Calculations on monoclinic Cl₂I₄K₂Zr (C2/m, monoclinic) with r2SCAN yield a computed direct band gap of 2.099 eV.